DFT results

At the r²SCAN+rVV10 level, an O atom (bonded to C; one of 3 alike) of intact adsorbed dicobalt hexacarbonyl tert-butylacetylene on bare monoclinic-phase HfO2 (-111) substrate (coverage 0.76 × 10¹⁴ cm⁻²) (remark: at best metastable, as a reacted form is lower) shows an O–C bond length of 1.16 Å and a vertical position with respect to the top non-H surface atom prior to adsorption of 1.7 Å.